When the reaction Ir(acac)2* → Ir(CH3C(O)CHC(CH2)O)(acac)* + H* on Ir(100) (acac: acetylacetonate) is calculated with harmonic transition-state theory on RPBE//rev-vdW-DF2 (remark: the barrier may be far too high, as the path may not begin at the reactant's lowest pose), the log10 of the forward rate constant in s⁻¹ at 200 °C is 0.0, the log10 of the forward rate constant in s⁻¹ at 300 °C is 2.0, the log10 of the forward rate constant in s⁻¹ at 400 °C is 3.4 and the log10 of the reverse rate constant in s⁻¹ at 300 °C, per site at unit coverages is -1.9. When CH3CH2OH* dissociation to CH3CHOH* + H* on CH2CHCH2/Mo(110) with 2.7 CH2CHCH2 species/nm² (lateral cell area: 1.12 nm²) is calculated with harmonic transition-state theory on optB88-vdW//rev-vdW-DF2 (remark: the same calculation in rev-vdW-DF2 missed its lab check on clean surfaces' barriers), the log10 of the forward rate constant in s⁻¹ at 200 °C is 6.2, the log10 of the forward rate constant in s⁻¹ at 300 °C is 7.4, the log10 of the forward rate constant in s⁻¹ at 400 °C is 8.2 and the log10 of the reverse rate constant in s⁻¹ at 300 °C, per site at unit coverages is 4.2. We ran harmonic transition-state theory on optB88-vdW//rev-vdW-DF2 on the CH3CH2I* → CH3CHI* + H* step on the (0001) facet of Ru precovered with 1.3 DMPD per nm² (1.59 nm² cell, dmpd: 2,4-dimethylpentadienyl) (remark: the same calculation in rev-vdW-DF2 missed its lab check on clean surfaces' barriers; only an estimate, as no saddle converged; further bonds break past the saddle) and found that its log10 of the forward rate constant in s⁻¹ at 200 °C is 3.4, its log10 of the forward rate constant in s⁻¹ at 300 °C is 5.1, its log10 of the forward rate constant in s⁻¹ at 400 °C is 6.2 and its log10 of the reverse rate constant in s⁻¹ at 300 °C, per site at unit coverages is 5.0. When the reaction Rh(hfac)(CO)2* → Rh(hfac)(CO)* + CO* on Rh(100) (hfac: hexafluoroacetylacetonate) is calculated with harmonic transition-state theory on r2SCAN+rVV10//rev-vdW-DF2 (remark: the same calculation in rev-vdW-DF2 missed its lab check on barriers), the log10 of the forward rate constant in s⁻¹ at 200 °C is 10.8, the log10 of the forward rate constant in s⁻¹ at 300 °C is 11.2, the log10 of the forward rate constant in s⁻¹ at 400 °C is 11.5, the log10 of the reverse rate constant in s⁻¹ at 300 °C, per site at unit coverages is 10.0 and the log10 γ at 300 °C, γ = reaction probability per gas-surface collision is 0.0.